| compound | symmetry | case | theory | remark | surface energy [J/m2] | experiment |
|---|---|---|---|---|---|---|
| WC-type MoN | P-6m2 | (11-20) surface, 4.3 Å film | r2SCAN | - | 2.22 | - |
| W | Im-3m | (111) surface, 14.6 Å film | PBEsol | - | 3.88 | W (Im-3m): mean surface energy 2.9 J/m² |
| Al3Sb2P | I-4m2 | (100) surface, 10.6 Å film | PBE | - | 0.57 | - |
| InGa4AlN6 | Cm | (010) surface, 14.7 Å film | PBE | - | 1.53 | - |
| cobalt aluminide (CoAl) | R-3m, No. 166 | (10-11) surface plane, 4.7-Å-thick slab | CHGNet 0.3.0 (machine-learned potential) | - | 1.07 | - |
| ordered Mg0.4Hg0.4Zn0.2Te | Cm, No. 8 | (010) surface plane, 9.0-Å-thick slab | r2SCAN | doubtful: it includes the strain energy of another functional's geometry | 0.26 | - |
| PbCdSeTe | R3m, No. 160 | (11-20) surface plane, 4.3-Å-thick slab | PET-OMat-S (machine-learned potential) | - | 0.09 | - |
| ZrNbN2 | P-6m2, No. 187 | (11-20) surface plane, 9.1-Å-thick slab | PW91 | doubtful: it includes the strain energy of another functional's geometry | 2.31 | - |